Computed values

- TaCsS$_{3}$ (Cmc2$_{1}$, orthorhombic): r²SCAN+rVV10 mass per unit volume 4.89 g/cm3, E$_{compound}$ − E$_{competing}$ phases -42 meV atom⁻¹, cohesive energy E$_{c}$ 5.04 eV/atom
- MnCaNaO$_{4}$ (Fdd2, orthorhombic): r²SCAN+U mass per unit volume 3.16 g/cm3, E$_{compound}$ − E$_{competing}$ phases 44 meV atom⁻¹
- AgZr$_{2}$ (I4/mmm, tetragonal): PBE mass per unit volume 7.48 g/cm3, E$_{compound}$ − E$_{competing}$ phases -26 meV atom⁻¹, cohesive energy E$_{c}$ 5.09 eV/atom, N(E$_{F}$) 0.62 per eV per atom
- LiH$_{2}$PO$_{4}$ (C2, monoclinic): r²SCAN+rVV10 mass per unit volume 2.25 g/cm3, E$_{compound}$ − E$_{competing}$ phases 36 meV atom⁻¹, cohesive energy E$_{c}$ 4.60 eV/atom [measured: LiH2PO4 (Pna21): density = 2.03 g/cm³]
- LiGe2VO6 (P-1): r²SCAN+U mass per unit volume 5.29 g/cm3
- MoTlF$_{4}$ (P4/mmm, tetragonal): r²SCAN+U mass per unit volume 5.61 g/cm3
- PdFeRbF$_{6}$ (Pnma, orthorhombic): r²SCAN+U mass per unit volume 4.29 g/cm3, E$_{compound}$ − E$_{competing}$ phases 11 meV atom⁻¹
- Lu$_{2}$PbSe$_{4}$ (I$\bar{4}$m2, tetragonal): r²SCAN+rVV10 mass per unit volume 7.52 g/cm3, E$_{compound}$ − E$_{competing}$ phases 124 meV atom⁻¹, cohesive energy E$_{c}$ 4.84 eV/atom [measured: Lu2PbSe4 (orthorhombic, Pnma): density = 7.8206 g/cm³ (calculated from X-ray cell)]
- Sc$_{2}$Sr$_{3}$O$_{5}$I$_{2}$ (I4/mmm, tetragonal): r²SCAN+rVV10 mass per unit volume 4.85 g/cm3, E$_{compound}$ − E$_{competing}$ phases 4 meV atom⁻¹, cohesive energy E$_{c}$ 5.79 eV/atom
- RbPdAuCl4 (P21/c): r2SCAN mass per unit volume 4.40 g/cm3, E$_{compound}$ − E$_{competing}$ phases 59 meV atom⁻¹, cohesive energy E$_{c}$ 2.93 eV/atom
- VCrO$_{3}$ (R32, rhombohedral): r²SCAN+U mass per unit volume 5.04 g/cm3
- In$_{2}$IrRh (P4/mmm, tetragonal): r2SCAN mass per unit volume 13.13 g/cm3, E$_{compound}$ − E$_{competing}$ phases 16 meV atom⁻¹, cohesive energy E$_{c}$ 4.68 eV/atom, N(E$_{F}$) 0.30 per eV per atom
- InAu$_{6}$Y (Pmm2, orthorhombic): PBE mass per unit volume 14.72 g/cm3, E$_{compound}$ − E$_{competing}$ phases 34 meV atom⁻¹, cohesive energy E$_{c}$ 3.49 eV/atom, N(E$_{F}$) 0.36 per eV per atom
- UOTe (P4/nmm, tetragonal): r2SCAN mass per unit volume 10.19 g/cm3, cohesive energy E$_{c}$ 5.93 eV/atom [measured: density = 10.55 g/cm³ (tetragonal)]
- VAcF$_{6}$ (R$\bar{3}$, rhombohedral): r²SCAN+rVV10 mass per unit volume 6.53 g/cm3, E$_{compound}$ − E$_{competing}$ phases 8 meV atom⁻¹, cohesive energy E$_{c}$ 5.72 eV/atom
- Be$_{4}$NiB (R3m, rhombohedral): r2SCAN mass per unit volume 3.89 g/cm3, cohesive energy E$_{c}$ 4.53 eV/atom, N(E$_{F}$) 0.18 per eV per atom
- WC (Fm$\bar{3}$m, cubic): r²SCAN+rVV10 mass per unit volume 15.73 g/cm3, cohesive energy E$_{c}$ 7.76 eV/atom, N(E$_{F}$) 0.49 per eV per atom [measured: WC (P-6m2): cohesive energy = 376 kcal/mol; WC (hexagonal, P-6m2): density = 15.72 g/cm³]
- K2TiO3 (potassium metatitanate) (Cmcm, no. 63): r²SCAN+rVV10 mass per unit volume 3.09 g/cm3, E$_{compound}$ − E$_{competing}$ phases -61 meV atom⁻¹, cohesive energy E$_{c}$ 5.25 eV/atom [measured: density = 3.1 g/cm³]
- WScO$_{4}$ (P2$_{1}$, monoclinic): r²SCAN+U mass per unit volume 7.00 g/cm3, E$_{compound}$ − E$_{competing}$ phases 32 meV atom⁻¹
- BiFeTa (F$\bar{4}$3m, cubic), spin-restricted: r²SCAN+rVV10 mass per unit volume 13.60 g/cm3, cohesive energy E$_{c}$ 5.03 eV/atom
- SrBa$_{3}$B$_{8}$O$_{16}$ (P2, monoclinic): r2SCAN mass per unit volume 3.66 g/cm3, E$_{compound}$ − E$_{competing}$ phases 14 meV atom⁻¹, cohesive energy E$_{c}$ 6.56 eV/atom
- K$_{2}$Se$_{3}$ (P2$_{1}$2$_{1}$2, orthorhombic), spin-restricted: r2SCAN mass per unit volume 3.41 g/cm3, cohesive energy E$_{c}$ 2.77 eV/atom [measured: K2Se3 (Cmc21): density = 3.31 g/cm³ (directly measured, not X-ray density)]
- Cr$_{2}$FeKO$_{8}$ (C2/m, monoclinic): r2SCAN mass per unit volume 3.01 g/cm3, E$_{compound}$ − E$_{competing}$ phases -38 meV atom⁻¹, cohesive energy E$_{c}$ 4.82 eV/atom
- Cm$_{6}$WO$_{12}$ (R$\bar{3}$, rhombohedral): r2SCAN mass per unit volume 10.96 g/cm3, E$_{compound}$ − E$_{competing}$ phases -14 meV atom⁻¹, cohesive energy E$_{c}$ 6.75 eV/atom